DFT results

| compound | system | method | remark | Coulomb screening factor for atoms 2 Å apart | Coulomb screening factor for atoms 2.2 Å apart | Coulomb screening factor for atoms 2.4 Å apart | Coulomb screening factor for atoms 2.6 Å apart |
|---|---|---|---|---|---|---|---|
| an isolated pair of neutral Lu and Pb atoms | lowest electronic state found, the interaction energy over the bare nuclei's repulsion | scalar-relativistic r²SCAN | not checked against measurements; lacks spin-orbit coupling, which matters here | 0.000111 | 2.25e-05 | -2.7e-05 | -5.31e-05 |